DFT results

PBE predicts that RhAs$_2$ (Pa$\bar{3}$) has a volumetric mass density of 7.80 g/cc, an energy above the convex hull of competing phases of 141 meV atom⁻¹, an energy of cohesion of 4.25 eV/atom and an electronic DOS g(E$_F$) of 0.88 per eV per atom. Measurements on RhAs2 (arsenopyrite, P21/c) find a density of 8.15 g/cm³ (298 K).

r2SCAN gives Ra2AuAs (Fm-3m) a volumetric mass density of 8.74 g/cc, an energy above the convex hull of competing phases of 14 meV atom⁻¹ and an energy of cohesion of 3.32 eV/atom.